First-principles data

formula  case  functional  remark  result
borophosphosilicate glass (BPSG) with 3 B and 2 P atoms per 14 Si atoms (Si28B6P4O75 cell)  reaction B-O + CH3OH → B-OCH3 + H-O of one molecule with one B-O bond, one typical scissile bond of 1.36 Å, first coordination shell of the attacked B: 3 O, of the leaving O: 1 B and 1 Si subtending 124°  r2SCAN+rVV10  this method missed its lab check on reaction energies; the glass is a bond-switching model  reaction free energy (25 °C, 1 bar of each gas) 0.54 eV; reaction free energy (400 °C, 1 bar of each gas) 1.23 eV; reaction free energy (900 °C, 1 bar of each gas) 2.08 eV
amorphous hydrogenated silicon carbide (a-SiC:H) containing 42 at.% hydrogen (Si40C44H60 model)  reaction Si-Si + CH3OH → Si-OCH3 + H-Si of one molecule with one Si-Si bond, one bond, 2.39 Å, low-TS site, attacked Si: 2 C, 2 Si, leaving Si: 1 H, 2 C, 1 Si, at 98°, 116° and 116° to the bond  r2SCAN+rVV10  this method missed its lab check on reaction energies; the glass is a bond-switching model  reaction free energy (25 °C, 1 bar of each gas) 0.23 eV; reaction free energy (400 °C, 1 bar of each gas) 0.97 eV; reaction free energy (900 °C, 1 bar of each gas) 1.91 eV
a-ZrSiO4  reaction Si-O + NH3 → Si-NH2 + H-O of one molecule with one Si-O bond, for one representative 1.64 Å Si–O bond, attacked Si coordinated by 4 O, leaving O by 2 Si, Si–O–Si angle 120°  r2SCAN+rVV10  this method missed its lab check on reaction energies; a learned potential made the glass; other bonds change too; the search is unsure in glasses with a metal  reaction free energy (25 °C, 1 bar of each gas) 1.56 eV; reaction free energy (400 °C, 1 bar of each gas) 2.23 eV; reaction free energy (900 °C, 1 bar of each gas) 3.08 eV
a-SiO2 with OH:Si = 1:6 (Si36O75H6 cell)  reaction Si-OH + CH3OH → Si-OCH3 + H2O of one molecule with one Si-OH bond, at one 1.61 Å bond in a linkage with Si–O–H angle 121°, chosen for a low saddle-point energy, nearest neighbours 4 O for the attacked Si and 1 H plus 1 Si for the leaving O  r2SCAN+rVV10  this method missed its lab check on reaction energies; the glass is a bond-switching model; includes a lasting rearrangement of the glass  Gibbs free energy of reaction at 25 °C with the byproduct released to the gas phase and each gas at 1 bar 0.35 eV; Gibbs free energy of reaction at 400 °C with the byproduct released to the gas phase and each gas at 1 bar 0.41 eV; Gibbs free energy of reaction at 900 °C with the byproduct released to the gas phase and each gas at 1 bar 0.47 eV
a-LaAlO3  reaction Al-O + CH3OH → Al-OCH3 + H-O of one molecule with one Al-O bond, at one 1.72 Å bond of the attacked AlO4 unit, selected for low transition-state energy, the leaving O bound to 1 Al and 2 La at 103° and 143° from the bond  r2SCAN+rVV10  this method missed its lab check on reaction energies; a learned potential made the glass; other bonds change too; the search is unsure in glasses with a metal; the attacked bond doesn't fully break  reaction free energy (25 °C, 1 bar of each gas) 1.13 eV; reaction free energy (400 °C, 1 bar of each gas) 1.88 eV; reaction free energy (900 °C, 1 bar of each gas) 2.83 eV
a-GeSe2  reaction Ge-Se + HBr → Ge-Br + H-Se of one molecule with one Ge-Se bond, one site chosen for a low-lying TS, d(Ge–Se) = 2.39 Å, ∠Ge–Se–Ge = 103°, 4 Se on the attacked Ge, 2 Ge on the leaving Se  r2SCAN+rVV10  this method missed its lab check on reaction energies; a learned potential made the glass; counted from a lower form of the glass  reaction free energy (25 °C, 1 bar of each gas) 0.43 eV; reaction free energy (400 °C, 1 bar of each gas) 0.96 eV; reaction free energy (900 °C, 1 bar of each gas) 1.63 eV
amorphous CaMgSi2O6  reaction Ca-O + H2 → Ca-H + H-O of one molecule with one Ca-O bond, at one 2.36 Å bond picked as typical, with the attacked Ca bonded to 6 O, and the leaving O to 1 Si, 1 Mg and 1 Ca at angles of 104° and 129° to the bond  r2SCAN+rVV10  this method missed its lab check on reaction energies; a learned potential made the glass; other bonds change too; the search is unsure in glasses with a metal; the attacked bond doesn't fully break  reaction free energy (25 °C, 1 bar of each gas) 2.80 eV; reaction free energy (400 °C, 1 bar of each gas) 3.31 eV; reaction free energy (900 °C, 1 bar of each gas) 3.99 eV